Tungsten incorporated on the gallium sublattice in β-gallium oxide (octahedral Ga site, charge +2, 1 unpaired electron, no free-carrier scattering, 1e20 defects/cm³) was studied in r²SCAN + T-matrix and Boltzmann transport (remark: this method missed its lab check on dopants that give free carriers; the defect's scattering is probably a little low; leaves out scattering by the defect's spin or reorientation; the longest shear waves are probably too slow), where its mean phonon-defect scattering rate τ⁻¹ at 1 THz from the force-constant perturbation V_K alone equals 0.24 ns⁻¹.